compound & method & remark & result \\
\hline
amorphous Ta$_{0.8}$Si$_{0.2}$O$_{2.4}$ on a Si substrate & r2SCAN with hybrid band edges & a learned potential made the glass; this method failed its lab check & CBM of Ta$_{0.8}$Si$_{0.2}$O$_{2.4}$ relative to Si 0.762 eV; VBM of Si relative to Ta$_{0.8}$Si$_{0.2}$O$_{2.4}$ 4.175 eV \\
Fm-3m DyH2(111) on R-3m PtCoO2(01-12) & r2SCAN+rVV10 & - & interfacial work of separation 3.08 J m-2; minimum interfacial distance 1.63 angstrom; Φ(DyH$_2$) − Φ(PtCoO$_2$) -2.03 eV \\
double-layer LaOI & r2SCAN+rVV10 & - & work of adhesion 0.255 J m-2; interlayer shear stiffness 18.4 GPa/nm; interlayer gap d$_{gap}$ (nucleus to nucleus) 3.052 angstrom \\
amorphous Sc$_{0.9}$Al$_{0.1}$O$_{1.5}$ on a WSe$_2$ monolayer substrate & r2SCAN with hybrid band edges & a learned potential made the glass; this method failed its lab check & CBM of Sc$_{0.9}$Al$_{0.1}$O$_{1.5}$ relative to WSe$_2$ 2.127 eV; VBM of WSe$_2$ relative to Sc$_{0.9}$Al$_{0.1}$O$_{1.5}$ 2.07 eV \\